First-principles data

hydroxylated monoclinic (-111) HfO2 with surface densities of 2.3 × 10¹⁴ cm⁻² terminal OH, 2.3 × 10¹⁴ cm⁻² bridging OH and 2.3 × 10¹⁴ cm⁻² H2O, Hf atom (bonded to 4 Cl, and to 2 O of the surface) of intact adsorbed HfCl4, θ = 0.76 nm⁻²; HSE06 ΔSCF on r2SCAN+rVV10 geometries (remark: its lab check passed, but had no case like this; a bond of the surface opens; less sure for a transition metal in a compound); XPS chemical shift of Hf 4f7/2 from the substrate component 1.15 eV